With HSE06, we obtain for a tetragonal FeLaCN(100) slab [P4/nmm] (5.4 Å film) a density of states within about 0.2 eV of the Fermi energy of 0.153 states/eV per atom, a near-EF spin polarization of 61.59 % and a largest local magnetic moment (spin contribution) of 2.847 μB. Calculations on the (100) face of orthorhombic FrNa2Bi intermetallic [Pmmn] (8.2 Å film) with PBEsol yield a density of states within about 0.2 eV of the Fermi energy of 0.475 states/eV per atom. With r2SCAN, we obtain for a (100) film of TiNi2Al5 (about 8 Å thick (on the ordered crystal's own axes), with Pt for the outermost Al) a density of states within about 0.2 eV of the Fermi energy of 0.740 states/eV per atom. Calculations on the (11-20) face of trigonal Y3PdAg2 intermetallic [P-3m1] (10.0 Å film) with r2SCAN+SOC yield a density of states within about 0.2 eV of the Fermi energy of 0.801 states/eV per atom. Calculations on the (100) face of orthorhombic Ru3Ga2Al intermetallic [Cmmm] (8.4 Å film) with PBEsol yield a density of states within about 0.2 eV of the Fermi energy of 1.010 states/eV per atom. With r2SCAN, we obtain for tetragonal Nb5W4Al intermetallic [P4/mmm] a density of states within about 0.2 eV of the Fermi energy of 0.453 states/eV per atom. Calculations on VMo [Pm-3m] with HISS+SOC yield a density of states within about 0.2 eV of the Fermi energy of 0.584 states/eV per atom and a Fermi-surface average of vF of 7.508 10⁵ m/s. With SOGGA, we obtain for the (11-20) surface of KPtF6 [R-3m] (3.8 Å film) a density of states within about 0.2 eV of the Fermi energy of 1.764 states/eV per atom. Calculations on Co2PdNi3 [C2/m] with HSE06 yield a density of states within about 0.2 eV of the Fermi energy of 0.272 states/eV per atom, a near-EF spin polarization of -24.38 % and a largest local magnetic moment (spin contribution) of 2.125 μB. With rVV10, we obtain for a nanosheet of monoclinic TaNi2Te3 (tantalum nickel telluride) [P21/m] (2 layers) a density of states within about 0.2 eV of the Fermi energy of 0.508 states/eV per atom. Calculations on a (010)-oriented film of SrAu2AgGe (strontium gold silver germanide) (about 9 Å thick ({100} on the underlying tetragonal axes), with Pb for the outermost Ge) with r2SCAN yield a density of states within about 0.2 eV of the Fermi energy of 0.504 states/eV per atom. Calculations on the (110) face of cubic VRuRhZn intermetallic [F-43m] (8.4 Å film) with PBEsol yield a density of states within about 0.2 eV of the Fermi energy of 0.717 states/eV per atom. With HSE06, we obtain for the (11-20) surface of NbAu2 [P6/mmm] (4.6 Å film) a density of states within about 0.2 eV of the Fermi energy of 0.968 states/eV per atom. Calculations on tetragonal ZrTiSi (zirconium titanium silicide) [P4/nmm] with LDA yield a density of states within about 0.2 eV of the Fermi energy of 0.883 states/eV per atom. Calculations on the (100) face of tetragonal Au3Ag5 intermetallic [I-4m2] (4.1 Å film) with r2SCAN yield a density of states within about 0.2 eV of the Fermi energy of 0.308 states/eV per atom. Calculations on the (101) face of tetragonal CaV2Ga4 intermetallic [I4/mmm] (4.0 Å film) with r2SCAN+SOC yield a density of states within about 0.2 eV of the Fermi energy of 0.875 states/eV per atom. Calculations on a (11-20) film of ScInAl (about 14 Å thick, with Mg for the outermost Al) with HISS yield a density of states within about 0.2 eV of the Fermi energy of 0.376 states/eV per atom. Calculations on a (110) film of NbPt4Pd2 (about 11 Å thick (on the ordered crystal's own axes), with Au for the outermost Pd) with rVV10 yield a density of states within about 0.2 eV of the Fermi energy of 0.688 states/eV per atom. Calculations on the (110) surface of Pd2NiAu [P4/mmm] (7.9 Å film) with PBEsol yield a density of states within about 0.2 eV of the Fermi energy of 1.355 states/eV per atom, a near-EF spin polarization of -70.39 % and a largest local magnetic moment (spin contribution) of 0.972 μB. With vdW-DF-cx, we obtain for hexagonal Mg6MnGa2 intermetallic [P-62m] (remark: not the ground state) a density of states within about 0.2 eV of the Fermi energy of 0.617 states/eV per atom, a near-EF spin polarization of -47.09 % and a largest local magnetic moment (spin contribution) of 3.320 μB. With PBEsol, we obtain for the (11-20) surface of AuInSb [P3m1] (8.1 Å film) a density of states within about 0.2 eV of the Fermi energy of 0.505 states/eV per atom. Calculations on the (11-20) surface of ScRu2CoGa4 [R-3m] (10.6 Å film) with HSE06 yield a density of states within about 0.2 eV of the Fermi energy of 0.392 states/eV per atom. Calculations on the (001) surface of CuTeSe [P213] (12.6 Å film) with OFR2 yield a density of states within about 0.2 eV of the Fermi energy of 0.662 states/eV per atom. Calculations on tetragonal Sc5ZrAu4 intermetallic [P4/mmm] with HSE06 yield a density of states within about 0.2 eV of the Fermi energy of 0.595 states/eV per atom.